{"formula": "first transition state for In–O bond cleavage in In(OH)2(H2O)-OIn(OH)2(H2O) (In2O3 cluster model) by H2SO4 in water", "case": "3 further explicit waters, etchant at 1 mol/L, its parts already together, a path on which the metal first binds the new group; at this point: In-O forms", "xc": "B3LYP-D4/C-PCM", "bond-forming In–O distance [angstrom]": 2.755}